DFT results

At the PBE0-D3(BJ)/SMD//B3LYP-D4 level, the Si(NH2)2F-NHSiH3 + HF reaction in water (Si–N bond breaking, silicon nitride cluster model) (with 4 extra explicit water molecules and 1 M etchant, via an associative route) (remark: this method missed its lab check) shows a ΔGRC relative to isolated reactants (T = 25 °C) of 9.8 kJ/mol, a free energy of the Si–F bond-forming transition state TS1 relative to the isolated reactants at 25 °C of 21.4 kJ/mol, a relative Gibbs energy of intermediate 1 (adduct, 25 °C, separated reactants = 0) of -42.1 kJ/mol, a Gibbs free energy of TS2 (Si–O bond formation) relative to the separated reactants at 25 °C of 17.3 kJ/mol, a G(INT2, adduct) − G(separated reactants) at 25 °C of 10.1 kJ/mol and a ΔG(TS3, 2 H transfers) vs. separated reactants at 25 °C of 6.3 kJ/mol.

According to r2SCAN+rVV10, the band of the antisymmetric deformation of CH3 bonded to Si (24 modes per cell) on α-cristobalite SiO2(101) with OSi(CH3)3 and OH surface densities of 2.4 and 2.4 nm⁻², respectively (cell area 1.6 nm²) (remark: such values missed their lab check in r2SCAN+rVV10; one of several forms of this termination) has a harmonic frequency ω of the band's lowest-frequency mode of 1424 cm⁻¹ and a position of the band's highest-lying mode in the harmonic approximation of 1470 cm⁻¹.

According to HSE06 on r2SCAN geometries, an O atom (bonded to 3 In and 1 Zn; 3.06 Å from the defect) at interstitial H (charge -1; as a hydroxyl; nearest metals In at 2.5 Å, In at 2.7 Å, Zn at 2.8 Å, Zn at 2.8 Å and In at 2.9 Å) in amorphous indium gallium zinc oxide with an atomic ratio of In:Ga:Zn = 2:1:1 (remark: such values missed their lab check; a learned potential made the glass; the structure isn't a minimum in HSE06; metals trap two of the electrons, and in HSE06 such forms are almost never as stable as charge +1; includes a lasting rearrangement of the glass; the sign means little, as η is near 1) has a ¹⁷O NMR quadrupolar coupling parameter C_Q of 3.11 MHz.

At the RPBE//rev-vdW-DF2 level, the bond scission of adsorbed WOF3 that gives WF3* and O* on tungsten (110) (remark: the barrier may be too low, as DFT didn't follow the whole path) shows a reaction barrier measured from the adsorbed reactant of 0.72 eV.

According to DD-RSH-CAM, a strontium-for-titanium substitution in rhombohedral BTO (remark: may be too deep) has a (0/−) thermodynamic transition level above the valence band edge of 0.16 eV, a (0/−) thermodynamic transition level below the conduction band edge of 5.14 eV, a (−/2−) thermodynamic transition level above the valence band edge of 1.42 eV and a (−/2−) thermodynamic transition level below the conduction band edge of 3.88 eV.

At the r2SCAN+rVV10 level, chlorinated rutile TiO2(110), with 2.6 terminal Cl and 2.6 bridging Cl per nm² (remark: this level lies at the slab's back; a thin slab's edges, which may be those of its other face) shows a conduction band edge position with respect to the vacuum level of -6.14 eV.

At the CCSD(T)//ωB97X-D3(BJ) level, dissociative electron capture by gaseous TiClBr2 to give TiBr2⁻ and atomic chlorine (remark: not checked against measurements; a ground state's spin is unsure) shows a 0 K thermochemical limit for the reaction of 3.19 eV.

According to rev-vdW-DF2, substitutional Al at the Ti site 1.8 Å below the Si-terminated C54-TiSi2(111) surface (crystal axes a, b, c in order of increasing length) (remark: this method missed its lab check on pure metals; the clean surface is partly reconstructed) has a substitutional energy of Al at the Ti site (μ_Al and μ_Ti from the pure solids) of 2.43 eV and an E_seg (vs. equivalent site 4.7 Å deep, negative when this site is preferred) of -0.53 eV.